DFT results

Within PET-MAD-S 1.6 (machine-learned potential), the (001) Y₂Pt₆Si surface [C2/m] (thickness t = 11.7 Å) is found to have an E_surf of 1.0 J/m².

Within optB88-vdW, the (101̄0) Pb₃Se₂Te surface [P3̄m1] (thickness t = 11.4 Å) (remark: doubtful: it includes the strain energy of another functional's geometry) is found to have an E_surf of 0.5 J/m².

A Ge(Ga) center in NaCl-type gallium telluride (site fraction 1/27) was studied in LDA (remark: doubtful: it includes the strain energy of another functional's geometry), where its energy of substitution equals 0.3 eV.

In2AlGa3Te5Se [Cm] was studied in PET-OMAD-S+D3(BJ) (machine-learned potential), where its VRH shear modulus G equals 18.37 GPa, its Young's modulus E in the Hill approximation equals 46.05 GPa, its highest phonon frequency at q = 0 for the cell used in the calculation equals 346.7 cm-1, its ΔE_mix vs. Cm In₂Ga₄Te₅Se and Cm In₂Al₄Te₅Se equals 0.686 meV per atom and its ν (Hill average) equals 0.254.